Simulation summary

With MACE-MPA-0 (machine-learned potential), we obtain for a neutral Sn antisite on the Pb site (site 1 of 4) in Cd<sub>3</sub>Pb<sub>4</sub>Se<sub>8</sub>Sn (space group Pm) (32-atom supercell, referenced to the pure elements) a defect formation energy of 0.26 eV.
With r²SCAN, we obtain for a Br-on-S substitution (site 1 of 3) in monoclinic CaBaGeS4 (space group P2_1/m) (1 in 16) a net spin magnetic moment per cell of 1 Bohr magnetons and a maximum local spin moment of 0.214 Bohr magnetons.
Calculations on O<sub>8</sub>Sr<sub>2</sub>Zr<sub>3</sub> (space group C2/m) with HSE06 yield a min. internuclear distance of 2.042 angstrom.
With vdW-DF2, we obtain for Nb substituting for Al in L12 TiAl3 (space group Pm-3m) (1 in 24) a near-Fermi-level density of states (DOS, window half-width ≈ 0.4 eV) of 0.521 states/eV per atom.
Calculations on D022 niobium trialuminide with vdW-DF3-opt2 yield a near-Fermi-level density of states (DOS, window half-width ≈ 0.4 eV) of 0.170 states/eV per atom.
Calculations on AuPd<sub>2</sub>Zn (space group Fm-3m) with HSE06 (remark: doubtful: it includes the strain energy of another functional's geometry) yield a ΔE<sub>f</sub> of -0.46 eV per atom.
Calculations on a (110) slab of Cu<sub>2</sub>Nb (t<sub>film</sub> ≈ 10 Å, surface ∥ parent {100}_cubic, outermost Cu → Ru) with r²SCAN yield a near-Fermi-level density of states (DOS, window half-width ≈ 0.2 eV) of 0.804 states/eV per atom.
Calculations on a (010)-oriented surface of GaLa<sub>2</sub>Ni<sub>2</sub> (space group C2/c) (8.2-Å-thick slab) with PBEsol yield a surface energy γ of 1.23 J m-2.
Calculations on CoPt7Ge4 (space group Pm) with r²SCAN yield a mass density of 15.68 g/cm^3, an average nearest-neighbor distance ⟨d<sub>NN</sub>⟩ of 2.459 angstrom, an a of 6.004 angstrom, a b-axis lattice constant of 3.907 angstrom, a lattice parameter c of 7.745 angstrom and a conventional unit cell angle β of 91.97 deg.
With HSE06, we obtain for Sc7CoCl12 (space group R-3) an a of 13.30 angstrom and a lattice parameter c of 9.295 angstrom.
Calculations on a (001) slab of Lu<sub>2</sub>O<sub>5</sub>Zr (approximately 11 Å thick, indexed in the unit cell of the ordered structure) with PBEsol yield an a of 4.043 angstrom, a b-axis lattice constant of 10.90 angstrom, an average nearest-neighbor distance ⟨d<sub>NN</sub>⟩ of 2.063 angstrom and a thickness between the outermost atoms of 8.963 angstrom.
With HSEsol, we obtain for ZrRh2 (space group Pnma) a calculated band gap of 0.00 eV.
With PBEsol, we obtain for a neutral In interstitial in HfZr6In (space group P-6m2) (24-atom cell) a near-Fermi-level density of states (DOS, window half-width ≈ 0.4 eV) of 1.093 states/eV per atom.
Calculations on K substituting for Sr (site 2 of 2) in Sr3ScTa2O9 (space group P-3m1) (1 in 6) with r²SCAN yield an a of 5.709 angstrom, a lattice parameter c of 7.008 angstrom, an average of the 12 shortest interatomic distances from the doping site of 2.897 angstrom and a ΔV/V (per-atom volumes) of -0.186 %.
Calculations on BRh<sub>6</sub>Sc<sub>2</sub> (space group Fm-3m) with HSE06 yield a near-Fermi-level density of states (DOS, window half-width ≈ 0.2 eV) of 0.475 states/eV per atom.
Calculations on a (101)-oriented surface of Cu<sub>5</sub>Ta (space group P4/mmm) (5.2-Å-thick slab) with PBEsol yield a surface energy γ of 2.16 J m-2.
With MACE-MPA-0 (machine-learned potential), we obtain for a neutral Co vacancy in Co<sub>2</sub>Sc<sub>2</sub>Si (space group C2/m) (35-atom supercell, referenced to the pure elements) a defect formation energy of 1.56 eV.
Calculations on a F atom occupying a N lattice site (site 3 of 3) in C<sub>3</sub>N<sub>3</sub>NbTi<sub>5</sub> (space group P3m1) (1 in every 12 substituted) with PBEsol (remark: doubtful) yield an energy of substitution of -0.55 eV.
Calculations on VMo3 (space group Fm-3m) with r²SCAN yield an a of 6.213 angstrom, a mass density of 9.383 g/cm^3, an average nearest-neighbor distance ⟨d<sub>NN</sub>⟩ of 2.690 angstrom and a min. internuclear distance of 2.690 angstrom.
Calculations on a neutral Sn vacancy in Ti5In2Sn (space group I4/mmm) (40-atom cell) with r²SCAN+rVV10 yield a near-Fermi-level density of states (DOS, window half-width ≈ 0.4 eV) of 1.026 states/eV per atom.
Calculations on Ag<sub>2</sub>S<sub>3</sub>Si (space group Cmc2<sub>1</sub>) with r²SCAN yield an a of 11.55 angstrom, a b-axis lattice constant of 7.051 angstrom and a lattice parameter c of 6.283 angstrom.
With r²SCAN+D4, we obtain for a (11-20)-oriented surface of Ba<sub>2</sub>BiLi<sub>2</sub>Sb (space group P-6m2) (4.9-Å-thick slab) a calculated min. direct gap of 0.933 eV.
Calculations on CrK<sub>3</sub>O<sub>8</sub> (space group I-42m) with r²SCAN yield a maximum local spin moment of 1.120 Bohr magnetons.
Calculations on Cl<sub>4</sub>N<sub>6</sub>SSe<sub>3</sub>V<sub>2</sub> (space group P1) with r²SCAN+D3(BJ) yield a ΔE<sub>f</sub> of -0.28 eV per atom.
Calculations on Ge<sub>2</sub>LaPt<sub>2</sub>Sc (space group P-3m1) with PBEsol yield a volume of 19.4 Å3/atom.
Calculations on a (110)-oriented surface of CrMo<sub>4</sub>V<sub>4</sub> (space group I4/mmm) (12.8-Å-thick slab) with MACE-MPA-0 (machine-learned potential) yield a surface energy γ of 2.81 J m-2.
Calculations on the (11-20) surface of AgInSeTe (space group R3m) (4.4 Å film) with HSE06 yield a calculated min. direct gap of 2.555 eV.
With PBEsol, we obtain for Ca<sub>8</sub>Mg<sub>4</sub>Sr (space group I4/mmm) a ΔE<sub>f</sub> of -0.02 eV per atom.
With PBEsol, we obtain for a (100)-oriented surface of C<sub>2</sub>CoSc (space group P4/nmm) (8.3-Å-thick slab) a surface energy γ of 2.47 J m-2.
With PBE0, we obtain for AlAs<sub>3</sub>Ga<sub>2</sub>In<sub>3</sub>Sb<sub>3</sub> (space group P31m) a volume of 28.5 Å3/atom.
Calculations on a (110)-oriented surface of ordered HgS<sub>0.5</sub>Te<sub>0.5</sub> (space group I-42d) (4.4-Å-thick slab) with HSE06 yield a calculated band gap of 2.02 eV.
With r²SCAN+rVV10, we obtain for a (001)-oriented surface of SrMoO<sub>4</sub> (strontium molybdate(VI)) (space group P2<sub>1</sub>/c) (3.5-Å-thick slab) a surface energy γ of 0.51 J m-2.